At the r2SCAN+rVV10 level, a (0001) slab of CrPt3 (P63/mmc, hexagonal) (6.7-Å-thick slab) shows a WF of 5.4 eV. According to DFT (LDA), a (100) slab of PtAl3 (Pnma, orthorhombic) (6.8-Å-thick slab) has a WF of 4.3 eV. At the DFT-PBEsol level, a (010) film of Ag5Sn (about 9 Å thick ({110} on the underlying cubic axes)) (remark: doubtful) shows a WF of 4.1 eV. According to HISS, a (10-10) slab of Mg4Au3In (R-3m, rhombohedral) (4.1-Å-thick slab) has a WF of 3.6 eV. According to DFT (LDA), a (100) film of NbPd (approximately 9 Å thick, indexed in the ordered unit cell, with Ta on the outermost Nb sites) has a WF of 4.8 eV. At the DFT-r2SCAN level, a (11-20) slab of Co6Pd (R-3m, rhombohedral) (5.0-Å-thick slab) shows a WF of 4.5 eV. According to r2SCAN+SOC, the (101) surface of Sc3Rh2Pt (P4/mmm) (9.1 Å film) has a WF of 3.3 eV. At the DFT (LDA) level, a (110) slab of BaSrPdAg (F-43m, cubic) (16.2-Å-thick slab) shows a WF of 2.5 eV. According to r2SCAN+D3(BJ), a (001) slab of AgAs2 (P21/c, monoclinic) (3.9-Å-thick slab) has a WF of 5.1 eV. According to DFT-PBEsol, a (101) slab of Nb4ZnSi (P4/mcc, tetragonal) (5.9-Å-thick slab) has a WF of 4.1 eV. At the DFT-PBEsol level, a (101) slab of MoCuAl4 (P4/mmm, tetragonal) (6.7-Å-thick slab) (remark: doubtful: the cells may differ in a second way, such as a distortion that only some of them made, so their differences needn't come from the stated change) shows a WF of 4.3 eV. According to DFT-r2SCAN, the (110) surface of Rh4PtAl5 (P4/mmm) (4.2 Å film) has a WF of 4.9 eV. At the MS-PBEl level, a (10-10) film of V2W (parent-cubic {211} orientation, thickness of about 11 Å, with replacement of the outermost vanadium by chromium) shows a WF of 4.2 eV. At the DFT-r2SCAN level, a (100) slab of Zr4TiIn3 (I4/mmm, tetragonal) (10.8-Å-thick slab) shows a WF of 3.9 eV. At the HSE12 level, a (100) slab of Hf2NiZnN (P4/nmm, tetragonal) (8.5-Å-thick slab) shows a WF of 3.7 eV. At the DFT-HSE06 level, a (100) slab of HfCuGe2 (P4/nmm, tetragonal) (3.8-Å-thick slab) shows a WF of 4.5 eV. According to DFT (LDA), a sheet of ZrCl (P-3m1) (3 layers) has a WF of 4.7 eV. At the DFT-PBEsol level, the (110) surface of Rb2TaF2Br4 (C2/m) (11.9 Å film) shows a WF of 3.5 eV. According to SCAN+rVV10, the (100) surface of LaPtAuSi2 (P4/nmm) (12.9 Å film) has a WF of 4.2 eV. According to r2SCAN+rVV10, a (100) slab of TiCoGe2 (P4/nmm, tetragonal) (3.7-Å-thick slab) has a WF of 4.6 eV. According to DFT-r2SCAN, a (010) film of Hf3Ti2In (approximately 13 Å in thickness, {110}-oriented with respect to the parent tetragonal axes) has a WF of 4.0 eV. At the r2SCAN+SOC level, a (11-20) slab of ScHf2N3 (P-3m1, trigonal) (9.5-Å-thick slab) shows a WF of 3.2 eV. At the DFT-r2SCAN level, a (101) slab of TiRu5Si4 (P4/mmm, tetragonal) (11.5-Å-thick slab) shows a WF of 4.3 eV. At the DFT-PBEsol level, a (100) slab of ScNb2B4 (Immm, orthorhombic) (7.8-Å-thick slab) shows a WF of 3.9 eV. At the HSE12s level, a (001) slab of PoSe3 (Im-3m, cubic) (11.7-Å-thick slab) (remark: doubtful) shows a WF of 5.3 eV. At the DFT-r2SCAN level, the (100) surface of Ni6SnTeSe (I4mm) (7.4 Å film) shows a WF of 4.6 eV. At the DFT-HSE06 level, the (101) surface of CaY2O2 (I4/mmm) (11.3 Å film) shows a WF of 2.5 eV. At the DFT-HSE06 level, a (110) slab of InSn2Se4 (I-42d, tetragonal) (3.5-Å-thick slab) (remark: doubtful) shows a WF of 5.2 eV. At the DFT-HSE06 level, the (100) surface of Ag2Cu7 (C2/m) (5.2 Å film) (remark: doubtful) shows a WF of 4.1 eV. According to DFT-PBEsol, a (110) slab of RuSn4 (Ccce, orthorhombic) (10.9-Å-thick slab) has a WF of 4.3 eV. According to DFT-PBEsol, a (10-10) slab of Sc2ZrN3 (P-3m1, trigonal) (13.8-Å-thick slab) has a WF of 3.9 eV. At the optB88-vdW level, a (110) slab of Hf2TiRh3 (P4/mmm, tetragonal) (8.7-Å-thick slab) shows a WF of 4.3 eV.